the reaction Rh(C2H4)2(acac)* → Rh(CH3C(O)CHC(CH2)O)(C2H4)2* + H* on Rh(111) precovered with 23.5 B per nm² (1.57 nm² cell, acac: acetylacetonate) was studied in RPBE//rev-vdW-DF2 (remark: an adsorbed state may be short-lived; the layer has a lower arrangement that the search missed; the search may have missed a lower arrangement of the layer; the reactant is unbound in this method, so this means little), where its Ea from the adsorbed reactant equals 1.13 eV. Within r2SCAN+rVV10//rev-vdW-DF2, the reaction Mo((CH3)3CN)2(N(CH3)2)2* → Mo((CH3)3CN)(N(CH3)2)2* + (CH3)3CN* on Mo(110) precovered with 1.1 (CH3)3CN per nm² (1.75 nm² cell) (remark: the same calculation in rev-vdW-DF2 missed its lab check on clean surfaces' barriers; an adsorbed state may be short-lived; only an estimate, as no saddle converged) is found to have an Ea from the adsorbed reactant of 0.57 eV.